At the PBEsol level, Al5 Mn8 V11 [C2/m, no. 12] shows a shear modulus of 79 GPa and a Young's modulus of 208 GPa.